Computed values

We ran LAK on r2SCAN geometries on an O atom (bonded to 2 Ga and 1 Zn; 3.00 Å from the defect) at an O vacancy (charge 0; the missing O was bonded to 2 Ga and 2 Zn; nearest metals Zn at 1.6 Å, Zn at 1.6 Å, Ga at 1.9 Å, Ga at 2.5 Å and Ga at 3.5 Å) in amorphous gallium zinc oxide with an atomic Ga:Zn ratio of 2:1 (remark: such values missed their lab check; a learned potential made the glass) and found that its ¹⁷O quadrupole coupling C_Q (eQV_zz/h) is 4.76 MHz.
When an O atom (bonded to 3 In; 2.71 Å from the defect) at an O vacancy with one H 2.1 Å away (charge -1; as H on metal; the missing O was bonded to 3 In; the metals nearest to the vacant site are In at 1.7 Å, In at 1.8 Å, In at 2.2 Å, In at 3.6 Å and In at 3.9 Å) in amorphous indium zinc oxide with an atomic In:Zn ratio of 5:1 is calculated with LAK on r2SCAN geometries (remark: such values missed their lab check; a learned potential made the glass; the structure isn't a minimum in HSE06; metals trap two of the electrons, and in HSE06 such forms are almost never as stable as charge +1), the ¹⁷O quadrupole coupling C_Q (eQV_zz/h) is -3.67 MHz.
When an O atom (bonded to 3 Ga; 2.60 Å from the defect) at an O vacancy with one H 3.9 Å away (charge -1; as H on metal; the missing O was bonded to 2 Ga and 2 Zn; the metals nearest to the vacant site are Ga at 1.4 Å, Ga at 1.7 Å, Ga at 2.1 Å, Ga at 3.0 Å and Ga at 3.6 Å) in amorphous gallium zinc oxide with an atomic Ga:Zn ratio of 5:1 is calculated with LAK on r2SCAN geometries (remark: such values missed their lab check; a learned potential made the glass; metals trap two of the electrons; the sign means little, as η is near 1), the ¹⁷O quadrupole coupling C_Q (eQV_zz/h) is 4.50 MHz.
We ran HSE06 on r2SCAN geometries on an O atom (bonded to 2 In and 1 Ga; 3.67 Å from the defect) at interstitial H (charge -1; as H on metal; nearest metals Ga at 1.5 Å, Ga at 2.7 Å, Ga at 2.8 Å, Ga at 3.2 Å and Zn at 3.3 Å) in low-density a-InGaZnO4 (ρ = 5.53 g/cm³) (remark: such values missed their lab check; a learned potential made the glass; usually not the lowest form at this charge; includes a lasting rearrangement of the glass) and found that its ¹⁷O quadrupole coupling C_Q (eQV_zz/h) is 4.11 MHz.
When an O atom (bonded to 1 In and 3 Zn; 3.19 Å from the defect) at an O vacancy holding one H (charge +1; as H on metal; the missing O was bonded to 5 Zn; nearest metals Zn at 1.9 Å, Zn at 2.0 Å, Zn at 2.1 Å, Zn at 2.4 Å and Zn at 2.5 Å) in amorphous indium zinc oxide with an atomic In:Zn ratio of 1:2 is calculated with HSE06 on r2SCAN geometries (remark: such values missed their lab check; a learned potential made the glass), the ¹⁷O quadrupole coupling C_Q (eQV_zz/h) is 1.62 MHz.
We ran r2SCAN meta-GGA on an O atom (bonded to 4 In; 3.54 Å from the defect) at interstitial H (charge +1; as a hydroxyl; nearest metals In at 2.5 Å, In at 2.6 Å, In at 2.7 Å, In at 2.8 Å and In at 3.0 Å) in amorphous form of In2O3 (remark: such values missed their lab check; a learned potential made the glass) and found that its ¹⁷O quadrupole coupling C_Q (eQV_zz/h) is -1.78 MHz and its electric field gradient asymmetry parameter is 0.86.
When an O atom (bonded to 1 In and 3 Zn; 3.12 Å from the defect) at an O vacancy with one H 4.2 Å away (charge -1; as H on metal; the missing O was bonded to 1 Ga and 3 Zn; the metals nearest to the vacant site are Zn at 1.4 Å, Zn at 1.4 Å, Zn at 1.6 Å, Zn at 3.4 Å and Zn at 3.4 Å) in amorphous In-Ga-Zn oxide (In:Ga:Zn = 1:3:6) is calculated with HSE06 on r2SCAN geometries (remark: such values missed their lab check; a learned potential made the glass; metals trap two of the electrons, and in HSE06 such forms are almost never as stable as charge +1), the ¹⁷O quadrupole coupling C_Q (eQV_zz/h) is 2.37 MHz.
When an O atom (bonded to 1 Ga and 2 Zn; 3.30 Å from the defect) at interstitial H (charge -1; as a hydroxyl; nearest metals Zn at 2.3 Å, Zn at 2.7 Å, Zn at 2.7 Å, Ga at 2.8 Å and In at 2.8 Å) in amorphous In-Ga-Zn-O (In:Ga:Zn = 1:1:4) is calculated with r2SCAN meta-GGA (remark: such values missed their lab check; a learned potential made the glass; metals trap two of the electrons, and in HSE06 such forms are almost never as stable as charge +1; includes a lasting rearrangement of the glass), the ¹⁷O quadrupole coupling C_Q (eQV_zz/h) is 4.48 MHz and the electric field gradient asymmetry parameter is 0.28.
When an O atom (bonded to 3 In and 1 Zn; 3.84 Å from the defect) at an O vacancy holding one H (charge +1; as H on metal; the missing O was bonded to 3 In; nearest metals In at 2.1 Å, In at 2.2 Å, In at 2.9 Å, In at 3.7 Å and In at 3.7 Å) in amorphous In-Ga-Zn-O (In:Ga:Zn = 4:1:1) is calculated with r2SCAN meta-GGA (remark: such values missed their lab check; a learned potential made the glass), the ¹⁷O quadrupole coupling C_Q (eQV_zz/h) is -1.33 MHz and the electric field gradient asymmetry parameter is 0.11.
We ran LAK on r2SCAN geometries on an O atom (bonded to 1 Ga and 2 Zn; 2.92 Å from the defect) at an O vacancy holding one H (charge +1; as H on metal; the missing O was bonded to 3 In and 1 Ga; nearest metals Ga at 1.7 Å, In at 2.4 Å, In at 2.4 Å, In at 2.8 Å and Zn at 3.5 Å) in amorphous In-Ga-Zn-O (In:Ga:Zn = 5:1:6) (remark: such values missed their lab check; a learned potential made the glass) and found that its ¹⁷O quadrupole coupling C_Q (eQV_zz/h) is 4.88 MHz.
When an O atom (bonded to 2 In, 1 Ga and 1 Zn; 2.59 Å from the defect) at an O vacancy holding two H (charge 0; as two H on metals; the missing O was bonded to 2 In, 1 Ga and 1 Zn; nearest metals Zn at 2.1 Å, Ga at 2.1 Å, In at 2.2 Å, In at 2.3 Å and In at 3.4 Å) in amorphous In-Ga-Zn oxide (In:Ga:Zn = 5:1:3) is calculated with r2SCAN meta-GGA (remark: such values missed their lab check; a learned potential made the glass), the ¹⁷O quadrupole coupling C_Q (eQV_zz/h) is 2.32 MHz and the electric field gradient asymmetry parameter is 0.16.
We ran HSE06 on r2SCAN geometries on an O atom (bonded to 1 In and 3 Zn; to 2 In and 1 Zn without the defect; 2.48 Å from the defect) at an O vacancy with one H 3.5 Å away (charge -1; as H on metal; the missing O was bonded to 2 In and 1 Zn; the metals nearest to the vacant site are In at 1.6 Å, Zn at 1.7 Å, Zn at 1.8 Å, In at 3.6 Å and Zn at 4.0 Å) in amorphous In-Ga-Zn-O (In:Ga:Zn = 2:1:2) (remark: such values missed their lab check; a learned potential made the glass; metals trap two of the electrons, and in HSE06 such forms are almost never as stable as charge +1) and found that its ¹⁷O quadrupole coupling C_Q (eQV_zz/h) is 4.09 MHz.
When an O atom (bonded to 4 Zn; 3.08 Å from the defect) at an O vacancy holding two H (charge +2; as one H on metal and a hydroxyl; the missing O was bonded to 1 Ga and 3 Zn; nearest metals Ga at 1.7 Å, Zn at 2.1 Å, Zn at 2.1 Å, Zn at 2.3 Å and Zn at 3.4 Å) in amorphous Ga-Zn oxide (Ga:Zn = 1:5) is calculated with LAK on r2SCAN geometries (remark: such values missed their lab check; a learned potential made the glass), the ¹⁷O quadrupole coupling C_Q (eQV_zz/h) is -1.38 MHz.
When an O atom (bonded to 1 In and 2 Ga; 3.99 Å from the defect) at interstitial H (charge -1; as a hydroxyl; nearest metals Zn at 2.5 Å, Ga at 2.5 Å, Ga at 2.6 Å, Zn at 2.9 Å and Ga at 3.1 Å) in amorphous In-Ga-Zn oxide (In:Ga:Zn = 1:2:1) is calculated with LAK on r2SCAN geometries (remark: such values missed their lab check; a learned potential made the glass; it may ionize in a larger cell; metals trap two of the electrons, and in HSE06 such forms are almost never as stable as charge +1; includes a lasting rearrangement of the glass), the ¹⁷O quadrupole coupling C_Q (eQV_zz/h) is -4.42 MHz.
When an O atom (bonded to 1 In and 2 Ga; 1.68 Å from the defect) at interstitial H (charge +1; as a hydroxyl; nearest metals Ga at 2.5 Å, Ga at 2.6 Å, Ga at 2.8 Å, Ga at 2.9 Å and In at 3.1 Å) in amorphous indium gallium oxide with an atomic In:Ga ratio of 1:2 is calculated with r2SCAN meta-GGA (remark: such values missed their lab check; a learned potential made the glass; includes a lasting rearrangement of the glass), the ¹⁷O quadrupole coupling C_Q (eQV_zz/h) is -3.92 MHz and the electric field gradient asymmetry parameter is 0.58.
When an O atom (bonded to 2 In and 1 Zn; to 3 In and 1 Zn without the defect; 3.74 Å from the defect) at an O vacancy (charge 0; the missing O was bonded to 1 In, 1 Ga and 1 Zn; nearest metals In at 1.8 Å, Ga at 2.5 Å, Zn at 2.6 Å, Zn at 2.7 Å and In at 3.3 Å) in amorphous In-Ga-Zn-O (In:Ga:Zn = 3:2:1) is calculated with HSE06 on r2SCAN geometries (remark: such values missed their lab check; a learned potential made the glass; it may ionize in a larger cell), the ¹⁷O quadrupole coupling C_Q (eQV_zz/h) is 3.19 MHz.
We ran LAK on r2SCAN geometries on an O atom (bonded to 4 In; 3.60 Å from the defect) at an O vacancy holding one H (charge -1; as H on metal; the missing O was bonded to 3 In; nearest metals In at 2.1 Å, In at 2.2 Å, In at 2.3 Å, Zn at 3.1 Å and Zn at 3.2 Å) in amorphous In-Zn oxide (In:Zn = 1:1) (remark: such values missed their lab check; a learned potential made the glass; it may ionize in a larger cell; metals trap two of the electrons, and in HSE06 such forms are almost never as stable as charge +1) and found that its ¹⁷O quadrupole coupling C_Q (eQV_zz/h) is 2.28 MHz.
We ran LAK on r2SCAN geometries on an O atom (bonded to 2 In, 1 Ga and 1 Zn at 1.87 to 2.49 Å) in amorphous In-Ga-Zn-O (In:Ga:Zn = 2:1:3) (defect-free, quenched sample 6) (remark: such values missed their lab check; a learned potential made the glass) and found that its ¹⁷O quadrupole coupling C_Q (eQV_zz/h) is 3.85 MHz.
We ran r2SCAN with semicore states on an O atom (bonded to 1 In and 2 Ga at 1.87 to 2.27 Å) in amorphous indium gallium oxide with an atomic In:Ga ratio of 3:1 (defect-free, quenched sample 5) (remark: such values missed their lab check; a learned potential made the glass) and found that its ¹⁷O quadrupole coupling C_Q (eQV_zz/h) is -4.19 MHz.
We ran HSE06 on r2SCAN geometries on an O atom (bonded to 1 In and 2 Ga; 2.62 Å from the defect) at interstitial H (charge +1; as a hydroxyl; nearest metals Ga at 2.4 Å, Ga at 2.5 Å, In at 2.5 Å, Ga at 2.7 Å and Ga at 3.3 Å) in amorphous In-Ga oxide (In:Ga = 1:5) (remark: such values missed their lab check; a learned potential made the glass) and found that its ¹⁷O quadrupole coupling C_Q (eQV_zz/h) is -3.98 MHz.
When an O atom (bonded to 2 In and 1 Ga; 3.09 Å from the defect) at interstitial H (charge +1; as a hydroxyl; nearest metals Ga at 2.5 Å, In at 2.6 Å, Ga at 2.7 Å, In at 2.9 Å and Ga at 2.9 Å) in amorphous In-Ga-Zn-O (In:Ga:Zn = 2:3:1) is calculated with LAK on r2SCAN geometries (remark: such values missed their lab check; a learned potential made the glass), the ¹⁷O quadrupole coupling C_Q (eQV_zz/h) is 4.05 MHz.
We ran LAK on r2SCAN geometries on an O atom (bonded to 3 In and 1 Ga; 2.90 Å from the defect) at an O vacancy holding two H (charge 0; as two H on metals; the missing O was bonded to 1 In and 2 Ga; nearest metals Ga at 2.0 Å, Ga at 2.1 Å, In at 2.4 Å, In at 2.9 Å and Ga at 3.6 Å) in amorphous indium gallium oxide with an atomic In:Ga ratio of 2:1 (remark: such values missed their lab check; a learned potential made the glass; the sign means little, as η is near 1) and found that its ¹⁷O quadrupole coupling C_Q (eQV_zz/h) is 3.15 MHz.
We ran HSE06 on r2SCAN geometries on an O atom (bonded to 3 Ga; 3.30 Å from the defect) at an O vacancy with one H 3.1 Å away (charge -1; as H on metal; the missing O was bonded to 1 Ga and 2 Zn; the metals nearest to the vacant site are Zn at 1.6 Å, Ga at 1.6 Å, Zn at 2.2 Å, Zn at 2.6 Å and In at 3.3 Å) in amorphous In-Ga-Zn-O (In:Ga:Zn = 2:1:1) (remark: such values missed their lab check; a learned potential made the glass; the structure isn't a minimum in HSE06; it may ionize in a larger cell; metals trap two of the electrons, and in HSE06 such forms are almost never as stable as charge +1) and found that its ¹⁷O quadrupole coupling C_Q (eQV_zz/h) is 4.52 MHz.
We ran r2SCAN with semicore states on an O atom (bonded to 4 In at 2.15 to 2.56 Å) in amorphous In-Ga-Zn-O (In:Ga:Zn = 10:1:1) (defect-free, quenched sample 7) (remark: such values missed their lab check; a learned potential made the glass) and found that its ¹⁷O quadrupole coupling C_Q (eQV_zz/h) is 4.99 MHz.
When an O atom (bonded to 1 In and 2 Ga; 3.33 Å from the defect) at an O vacancy (charge 0; the missing O was bonded to 2 In and 1 Ga; nearest metals Ga at 1.6 Å, In at 2.0 Å, In at 2.3 Å, In at 3.6 Å and In at 3.7 Å) in amorphous In-Ga oxide (In:Ga = 1:1) is calculated with HSE06 on r2SCAN geometries (remark: such values missed their lab check; a learned potential made the glass), the ¹⁷O quadrupole coupling C_Q (eQV_zz/h) is 6.18 MHz.
When an O atom (bonded to 2 In and 2 Zn at 1.90 to 2.29 Å) in amorphous In-Ga-Zn oxide (In:Ga:Zn = 1:1:2) (defect-free, quenched sample 8) is calculated with r2SCAN with semicore states (remark: such values missed their lab check; a learned potential made the glass), the ¹⁷O quadrupole coupling C_Q (eQV_zz/h) is 2.07 MHz.
We ran r2SCAN with semicore states on an O atom (bonded to 2 Ga and 1 Zn at 1.84 to 1.99 Å) (the lower in coupling of 2 such) in amorphous gallium zinc oxide with an atomic Ga:Zn ratio of 1:1 (defect-free, quenched sample 6) (remark: such values missed their lab check; a learned potential made the glass) and found that its ¹⁷O quadrupole coupling C_Q (eQV_zz/h) is 5.09 MHz.
We ran LAK on r2SCAN geometries on an O atom (bonded to 2 Ga and 1 Zn at 1.82 to 2.00 Å) in amorphous In-Ga-Zn-O (In:Ga:Zn = 1:4:1) (defect-free, quenched sample 3) (remark: such values missed their lab check; a learned potential made the glass) and found that its ¹⁷O quadrupole coupling C_Q (eQV_zz/h) is 5.51 MHz.
We ran HSE06 on r2SCAN geometries on an O atom (bonded to 4 Zn; 3.15 Å from the defect) at interstitial H (charge -1; as a hydroxyl; nearest metals Zn at 2.4 Å, Zn at 2.4 Å, Zn at 2.4 Å, Zn at 2.7 Å and Ga at 2.9 Å) in amorphous gallium zinc oxide with an atomic Ga:Zn ratio of 1:2 (remark: such values missed their lab check; a learned potential made the glass; it may ionize in a larger cell; metals trap two of the electrons, and in HSE06 such forms are almost never as stable as charge +1; includes a lasting rearrangement of the glass) and found that its ¹⁷O quadrupole coupling C_Q (eQV_zz/h) is -3.11 MHz.
When an O atom (bonded to 2 In and 1 Ga at 1.82 to 2.20 Å) in amorphous In-Ga-Zn-O (In:Ga:Zn = 3:1:1) (defect-free, quenched sample 6) is calculated with LAK on r2SCAN geometries (remark: such values missed their lab check; a learned potential made the glass), the ¹⁷O quadrupole coupling C_Q (eQV_zz/h) is 4.31 MHz.
We ran r2SCAN meta-GGA on an O atom (neighbours Ga at 1.82 Å (which has 4 O), Zn at 1.90 Å (4 O), In at 2.18 Å (5 O); 3.05 Å from the defect) at an O vacancy (charge 0; the missing O was bonded to 2 Ga and 1 Zn; nearest metals Ga at 1.7 Å, Ga at 1.7 Å, Zn at 2.8 Å, Ga at 3.2 Å and Ga at 3.3 Å) in amorphous In-Ga-Zn-O (In:Ga:Zn = 1:3:2) (remark: such values missed their lab check; a learned potential made the glass) and found that its ¹⁷O quadrupole coupling C_Q (eQV_zz/h) is 5.05 MHz and its electric field gradient asymmetry parameter is 0.65.